| compound | case | theory | remark | result |
|---|---|---|---|---|
| atomic B on the Ru/Si-terminated CsCl-type RuSi(110) surface | most favorable site, 1.4 B atoms nm⁻² | rev-vdW-DF2 | this method missed its lab check on pure metals | energy change on dissociating gaseous BH$_{3}$ into one B adatom and 3/2 H$_{2}$(g) (negative if energy is released) -0.10 eV |
| AlMe2Cl adsorbed on bare anatase TiO2(001) | undissociated, 0.78 molecules/nm² | HSE06-D3//r2SCAN+rVV10 | not checked against measurements; the real surface's reconstruction is left out; at best metastable, as a reacted form is lower in r2SCAN+rVV10 | adsorption energy with respect to 1/2 (AlMe2Cl)2(g) -2.64 eV |
| atomic H on the Si-terminated IrSi(011) surface | axes b < a < c, 1.3 H atoms/nm², most stable site | r2SCAN+rVV10 on rescaled rev-vdW-DF2 geometries | the same calculation in rev-vdW-DF2 missed its lab check on pure metals | ΔE$_{ads}$ for ½ H$_{2}$(g) + * → H* (negative if exothermic) -0.53 eV |
| one H2 molecule on free-standing monolayer 1H-WS2 with one S vacancy in the upper face | - | r2SCAN+rVV10 | r2SCAN+rVV10 missed its lab check on the few such cases measured; the molecule can also react with the sheet | adsorption energy (in its physisorption well on the upper side, negative if bound) -0.069 eV |